| Crystal | Space group | System | Functional | Remark | Result |
|---|---|---|---|---|---|
| monoclinic ZrO₂ | P2₁/c, monoclinic | interstitial hydrogen, charge -1 | r²SCAN | such values missed their lab check, which had only other elements | Zr 3d ΔBE (initial state, defective minus perfect crystal, 2-atom average at 2.0 Å from the defect center) -0.33 eV; Zr 3d XPS binding energy shift from the pristine host (initial-state approximation, one atom 2.4 Å away from the defect center) -0.16 eV; Zr 3d XPS binding energy shift from the pristine host (initial-state approximation, one atom 3.1 Å away from the defect center) -0.17 eV; Zr 3d ΔBE (initial state, defective minus perfect crystal, 2-atom average at 3.2 Å from the defect center) -0.12 eV; Zr 3d XPS binding energy shift from the pristine host (initial-state approximation, one atom 4.1 Å away from the defect center) -0.39 eV; Zr 3d XPS binding energy shift from the pristine host (initial-state approximation, one atom 4.2 Å away from the defect center) -0.29 eV |
| zircon (ZrSiO₄) | - | silicon–oxygen divacancy, charge -2 | r²SCAN | such values missed their lab check, which had only other elements | Zr 3d XPS binding energy shift from the pristine host (initial-state approximation, one atom 2.6 Å away from the defect center) -0.97 eV; Zr 3d XPS binding energy shift from the pristine host (initial-state approximation, one atom 3.0 Å away from the defect center) -0.07 eV; Zr 3d XPS binding energy shift from the pristine host (initial-state approximation, one atom 3.3 Å away from the defect center) -1.41 eV; Zr 3d ΔBE (initial state, defective minus perfect crystal, 2-atom average at 3.8 Å from the defect center) -1.40 eV |
| ordered Hf₀.₅Zr₀.₅O₂ | Pc, monoclinic | oxygen monovacancy paired with a magnesium atom occupying a hafnium lattice site, polar orthorhombic phase, Hf and Zr in alternate (001) planes, charge 0, on the O site with 2 Hf at 2.04 to 2.13 Å and 1 Zr at 2.17 Å | r²SCAN | such values missed their lab check, which had only other elements | Zr 3d XPS binding energy shift from the pristine host (initial-state approximation, one atom 3.2 Å away from the defect center) 0.07 eV; Zr 3d XPS binding energy shift from the pristine host (initial-state approximation, one atom 5.5 Å away from the defect center) 0.31 eV |